Computed values

formula	space group	case	method	remark	result
interstitial H near the interface of nitrided SiO2 on Si0.75Ge0.25(110) strained to Si	-	9.5 Å into the Si0.75Ge0.25 from interface 1, bonded to 2 Si at charge +1, bonded to 1 Si at charge -1	HSE06	one site in one model; a metastable level; this method missed its lab check	Fermi level above the amorphous SiO2 VBM at which charge states 0 and -1 have equal formation energy 4.04 eV; separation between the amorphous SiO2 conduction-band edge and the 0/-1 trap level, EC − Et 3.43 eV
structurally rearranged amorphous Si3N4 surface bearing NH2 and NH groups	-	one impact of a neutral 25 eV Ne atom, perpendicular impact, aimed 1.12 Å laterally from a N atom 4.2 Å beneath the top and 0.41 Å from a Si atom 5.2 Å beneath the top, 0 K slab, at the instant of greatest force on the projectile	HSE06 on r²SCAN geometries	not checked against measurements; one trajectory, not a mean; a learned potential made the glass	potential energy referenced to the undisturbed surface and a distant projectile 10.10 eV
the gas-phase ion-pair formation e⁻ + V(NtBu)I3 → V(NtBu)I2⁺ + I⁻ + e⁻	-	-	B2GP-PLYP-D3(BJ)//ωB97X-D3(BJ)	not checked against measurements	thermochemical threshold at 0 K 7.51 eV
θ-CuAl2(001) (Al-terminated)/TiN(001) CSL interface with Co in place of Al	-	solute coverage 1 atom per 0.72 nm², 1:4 coincidence cell, 0° rotation, TiN strained 0.3% and 0.3%	PBEsol	the same calculation in r2SCAN missed its lab check; an idealized interface, with no sites tried inside the TiN	Δ(2γ_int) per solute atom in the Rice-Wang model, solute on the TiN fracture surface (negative = embrittling) 3.91 eV
CuAu-I Ga0.5Al0.5As	-	Ni substitutional on Ga (NiGa), ordered phase of the alloy	r²SCAN with HSE06 band edges	this method missed its lab check	maximum stable charge state, q_max 0.00 e
water-induced Si–O bond rupture in a low-κ organosilicate modeled as a Si(CH3)(OH)2-OSiH3 cluster in aqueous solution	-	1 further explicit water, in pure water, direct path with no adduct	ωB97M-V/SMD//B3LYP-D4	this method missed its lab check	free energy of the pre-reaction complex with respect to the isolated reactants at 25 °C 12.8 kJ mol⁻¹; ΔG‡ relative to separated reactants (Si-O forming, Si-O breaking, 2 H transfers, 25 °C) 128.6 kJ mol⁻¹; ΔGPC relative to isolated reactants (T = 25 °C) 30.3 kJ mol⁻¹
melt-quenched amorphous InGaZnO4 (quench rate 3 K/ps)	-	In atom (with a share of the trapped electrons; neighbours O at 2.27, 2.31 and 2.37 Å; nearest metal Zn at 3.00 Å; 2.82 Å from the defect) at interstitial H (charge -1; as a hydroxyl; nearest metals Ga at 2.3 Å, Zn at 2.4 Å, Zn at 2.5 Å, Zn at 2.6 Å and In at 2.6 Å)	LAK on r²SCAN geometries	such values missed their lab check, which had only other elements; a learned potential made the glass; it may ionize in a larger cell; metals trap two of the electrons, and in HSE06 such forms are almost never as stable as charge +1	¹¹⁵In quadrupolar coupling constant C_Q 179 MHz; asymmetry ηQ of the quadrupole coupling tensor 0.56
ZrSiO4	I41/amd	N on O's site next to a vacancy of O, charge +2, spin 1/2, about Cs symmetry, nucleus: Zr with 6 O at 2.05 to 2.33 Å and 1 N at 2.23 Å, 2.23 Å from the atom with the most spin	HSE06	the isotropic part is numerically unsure by about 3 MHz; the isotropic part lacks core polarization	A(⁹¹Zr) principal value (smallest in magnitude) 13.2 MHz; A(⁹¹Zr) principal value (middle in magnitude) 14.4 MHz; largest-magnitude principal value of the ⁹¹Zr hyperfine tensor 17.1 MHz
the aqueous oxidation of the Si-Si bond of SiH2F-SiH3 (a cluster model of silicon) by HO2⁻	-	3 further explicit waters, etchant at 1 mol/L, an alternative to the lowest path found, multistep oxidation	DLPNO-CCSD(T)/CBS//B3LYP-D4 plus ωB97M-V/SMD solvation	this method missed its lab check; rough, as a constrained structure stands in for a saddle	maximum Gibbs energy rise from the reactants or any minimum to a later transition state at 25 °C 21.1 kJ mol⁻¹
In-Ga-Zn oxide (amorphous, 1:2:1 metal atomic ratio)	-	H atom (neighbours Ga at 1.58 Å (which has 3 O), Ga at 1.98 Å (4 O); nearest O at 2.35 and 2.54 Å) at an O vacancy with one H 2.4 Å away (charge -1; as H on metal; the missing O was bonded to 3 Ga; the metals nearest to the vacant site are Ga at 1.4 Å, Zn at 2.0 Å, Ga at 2.3 Å, Zn at 3.0 Å and Ga at 3.2 Å)	LAK on r²SCAN geometries	such values missed their lab check, which had only other elements; a learned potential made the glass; metals trap two of the electrons, and in HSE06 such forms are almost never as stable as charge +1	²H C_Q 0.074 MHz; asymmetry ηQ of the quadrupole coupling tensor 0.31
gaseous ZnClBr	-	name: bromochlorozinc	G0W0@ωB97X-D3(BJ)//ωB97X-D3(BJ)	-	vertical ionization energy from occupied level 1 (counted from the HOMO, degenerate levels as one) 11.2 eV
amorphous In-Ga-Zn oxide (In:Ga:Zn = 4:1:1)	-	O atom (bonded to 3 In and 1 Zn; 3.44 Å from the defect) at interstitial H (charge -1; as a hydroxyl; nearest metals In at 2.6 Å, In at 2.7 Å, In at 2.7 Å, In at 3.0 Å and In at 3.1 Å)	HSE06 on r²SCAN geometries	such values missed their lab check; a learned potential made the glass; it may ionize in a larger cell; metals trap two of the electrons, and in HSE06 such forms are almost never as stable as charge +1; the sign means little, as η is near 1	¹⁷O QCC (C_Q) 1.97 MHz